- Pb2HfTiO6 [P4/mmm]: LDA hole mass (harmonic mean over directions) 0.452 m_e
- NiAs-type PtSn [No. 194]: optB88-vdW density of states within about 0.2 eV of the Fermi level 0.411 states/eV per atom, mean Fermi velocity 8.924 10⁵ m/s
- Bi₂PtSnO₆ [No. 148]: SevenNet-0 (machine-learned potential) energy of formation -1.02 eV per atom
- Au₂CuSn [No. 99]: r²SCAN (remark: doubtful) mean Fermi velocity 10.01 10⁵ m/s
- YSc4N5 [R-3m]: PET-MAD-S 1.6 (machine-learned potential) energy of formation -2.15 eV per atom
- Hf₂TiS₃Se₃ [No. 156], -1.2% biaxial strain parallel to (0001): PET-OMAD-S+D3(BJ) (machine-learned potential) volume 19.9 Å³ per atom
- ordered In₀.₅Al₀.₅P [No. 115], +1% biaxial strain parallel to (001): PBE (remark: without LO-TO splitting) top optical phonon 392 cm⁻¹
- H₂Sb₂HfO₆ [No. 164], under 1.5 GPa pressure: PBE+D3(BJ) volume 14.1 Å³ per atom